LAK on r2SCAN geometries predicts that an O atom (bonded to 1 In, 1 Ga and 1 Zn; 3.51 Å from the defect) at interstitial H (charge +1; as a hydroxyl; nearest metals Zn at 2.6 Å, Zn at 2.6 Å and In at 3.1 Å) in low-density a-InGaZnO₄ (ρ = 4.75 g/cm³) (remark: such values missed their lab check; a learned potential made the glass) has a C_Q(¹⁷O) of 4.41 MHz.